According to MACE-MPA-0 (machine-learned potential), tetragonal UPd5Al2 intermetallic (I4/mmm) (ε_biax = +2.25% in the (110) plane, all other strains zero) has an elastic strain energy of 14.35 meV atom⁻¹ and a mean in-plane normal stress in the tension-positive convention of 5.949 GPa.
At the PET-OMat-S (machine-learned potential) level, MgSiO3 orthopyroxene (shear strain of +4.5% between the [010] and [001] directions) shows an elastic strain energy of 4.713 meV atom⁻¹ and a σ_shear of 3.112 GPa.
At the GGA-PBEsol level, orthorhombic Sc6S2OSe6 (Imm2) ((001) plane strained biaxially by -3.6%) shows an elastic strain energy of 6.614 meV atom⁻¹ and a mean in-plane normal stress in the tension-positive convention of -1.044 GPa.
At the EAM (force field) level, trigonal CoNi3Cu2 intermetallic (P3m1) (uniaxial strain ε = +1.2% along [11-20]) shows an elastic strain energy of 0.940 meV atom⁻¹ and a uniaxial tensile stress (negative in compression) of 2.182 GPa.
At the r²SCAN level, monoclinic AgCdGaTe2Se (Cc) ((100) plane strained biaxially by -3%) shows an elastic strain energy of 14.35 meV atom⁻¹ and a mean in-plane normal stress in the tension-positive convention of -2.481 GPa.
At the MACE-MPA-0 (machine-learned potential) level, triclinic Cu4P3S4 (P-1) (ε_biax = -2.4% in the (001) plane, all other strains zero) shows an elastic strain energy of 6.571 meV atom⁻¹ and a mean in-plane normal stress in the tension-positive convention of -2.395 GPa.
At the PET-OMAD-S (machine-learned potential) level, gamma-MoC (shear strain of +5.4% between the [0001] and [11-20] directions) shows an elastic strain energy of 19.88 meV atom⁻¹ and a σ_shear of 11.73 GPa.
At the Vashishta (force field) level, WZ InP (ε_biax = -2.4% in the (10-10) plane, all other strains zero) shows an elastic strain energy of 13.85 meV atom⁻¹ and a mean in-plane normal stress in the tension-positive convention of -3.666 GPa.
According to GGA-PBEsol, In3GaSb4 (I-42m) (+2% uniaxial strain along [110]) has an elastic strain energy of 2.322 meV atom⁻¹ and a uniaxial tensile stress (negative in compression) of 1.143 GPa.
According to PET-OMAD-S (machine-learned potential), Ba2WO5 (Pnma) (+1% biaxial strain in the (001) plane) has an elastic strain energy of 1.297 meV atom⁻¹ and a mean in-plane normal stress in the tension-positive convention of 1.358 GPa.
At the PET-OMAD-S (machine-learned potential) level, SrMoO3 (Imma) (-1.6% biaxial strain in the (001) plane) shows an elastic strain energy of 4.590 meV atom⁻¹ and a mean in-plane normal stress in the tension-positive convention of -3.920 GPa.
According to PET-MAD-S 1.6+D3(BJ) (machine-learned potential), trigonal Se (shear strain of +1.5% between the [0001] and [1-100] directions) has an elastic strain energy of 0.296 meV atom⁻¹ and a σ_shear of 0.235 GPa.
At the PET-OMAD-S (machine-learned potential) level, monoclinic strontium nitride (SrN6) (P2_1/m) (uniaxial strain ε = +0.5% along [100]) shows an elastic strain energy of 0.075 meV atom⁻¹ and a uniaxial tensile stress (negative in compression) of 0.346 GPa.
At the PET-MAD-S 1.6 (machine-learned potential) level, monoclinic C13H11Br2N2Sb (Cm) ((001) plane strained biaxially by -1%) shows an elastic strain energy of 0.100 meV atom⁻¹ and a mean in-plane normal stress in the tension-positive convention of -0.117 GPa.
According to r²SCAN+D3(BJ), monoclinic C5FeO5 (C2/c) ((100) plane strained biaxially by -1.2%) has an elastic strain energy of 0.273 meV atom⁻¹ and a mean in-plane normal stress in the tension-positive convention of -0.254 GPa.
At the r²SCAN level, hexagonal Hf3C2Sb (P6_3/mmc) ((0001) plane strained biaxially by -1.5%) (remark: doubtful) shows an elastic strain energy of 7.832 meV atom⁻¹.
According to DFT-LDA, trigonal strontium cadmium arsenide (SrCd2As2) (P-3m1) (uniaxial strain ε = +0.8% along [0001]) has an elastic strain energy of 0.397 meV atom⁻¹ and a uniaxial tensile stress (negative in compression) of 0.641 GPa.
According to PET-OMat-S (machine-learned potential), Zr4CrN5 (R-3m) (+1.2% uniaxial strain along [0001]) has an elastic strain energy of 1.277 meV atom⁻¹ and a uniaxial tensile stress (negative in compression) of 3.104 GPa.
According to SevenNet-0 (machine-learned potential), tetragonal FeCo5Ga4 intermetallic (P4/mmm) (ε_biax = +1.6% in the (100) plane, all other strains zero) has an elastic strain energy of 6.902 meV atom⁻¹ and a mean in-plane normal stress in the tension-positive convention of 5.614 GPa.
At the MACE-MPA-0 (machine-learned potential) level, hexagonal indium gold aluminum germanide (In3AuAl3Ge2) (P-62m) ((10-10) plane strained biaxially by -1.2%) shows an elastic strain energy of 0.868 meV atom⁻¹ and a mean in-plane normal stress in the tension-positive convention of -0.540 GPa.
According to rigid-ion Morse (force field), titanite-type CaGe2O5 (C2/c) ((100) plane strained biaxially by +1.2%) has an elastic strain energy of 3.321 meV atom⁻¹ and a mean in-plane normal stress in the tension-positive convention of 3.657 GPa.
According to HSE, rhombohedral Zn2SbTi3O8 (R-3m) ((10-10) plane strained biaxially by +1%) (remark: doubtful: the cells may differ in a second way, such as a distortion that only some of them made, so their differences needn't come from the stated change) has an elastic strain energy of -3.036 meV atom⁻¹ and a mean in-plane normal stress in the tension-positive convention of 0.808 GPa.
According to MACE-MPA-0 (machine-learned potential), MoCo5 (Cmmm) (+3% biaxial strain in the (100) plane) has an elastic strain energy of 16.78 meV atom⁻¹ and a mean in-plane normal stress in the tension-positive convention of 7.076 GPa.
At the r²SCAN+D3(BJ) level, W2S3Se (R3m) (-2.4% biaxial strain in the (0001) plane) shows an elastic strain energy of 20.50 meV atom⁻¹ and a mean in-plane normal stress in the tension-positive convention of -7.638 GPa.
According to GGA-PBEsol, trigonal sodium iron aluminum hydride (NaFeAlH6) (P312) ((0001) plane strained biaxially by +1.5%) has an elastic strain energy of 1.896 meV atom⁻¹ and a mean in-plane normal stress in the tension-positive convention of 2.562 GPa.
At the OFR2 level, tetragonal ScTiPd6 intermetallic (P4/mmm) ((001) plane strained biaxially by +1%) shows an elastic strain energy of 1.662 meV atom⁻¹ and a mean in-plane normal stress in the tension-positive convention of 1.898 GPa.
According to PET-MAD-S 1.6 (machine-learned potential), tetragonal zirconium mercury antimonide (ZrHg2Sb) (I-4m2) ((001) plane strained biaxially by -0.8%) has an elastic strain energy of 0.950 meV atom⁻¹ and a mean in-plane normal stress in the tension-positive convention of -0.943 GPa.
According to EAM (force field), monoclinic Fe5Co3NiPd intermetallic (Cm) (uniaxial strain ε = -0.75% along [010]) has an elastic strain energy of 0.306 meV atom⁻¹ and a uniaxial tensile stress (negative in compression) of -1.127 GPa.
At the vdW-DF2 level, SnGe4Si7 (P3m1) (-1.5% biaxial strain in the (0001) plane) shows an elastic strain energy of 4.844 meV atom⁻¹ and a mean in-plane normal stress in the tension-positive convention of -2.214 GPa.
At the PET-OMat-S (machine-learned potential) level, monoclinic Fe10CoPd intermetallic (C2/m) (uniaxial strain ε = +1% along [010]) shows an elastic strain energy of 0.419 meV atom⁻¹ and a uniaxial tensile stress (negative in compression) of 1.144 GPa.
At the GGA-PBEsol level, tetragonal Cu2CdGeSe4 (uniaxial strain ε = +2.4% along [110]) shows an elastic strain energy of 2.602 meV atom⁻¹ and a uniaxial tensile stress (negative in compression) of 1.652 GPa.
According to PET-MAD-S 1.6+D3(BJ) (machine-learned potential), NaAu3HfTe4 (P-43m) (+3.6% biaxial strain in the (001) plane, other dimensions held) has an elastic strain energy of 21.23 meV atom⁻¹ and a mean in-plane normal stress in the tension-positive convention of 2.765 GPa.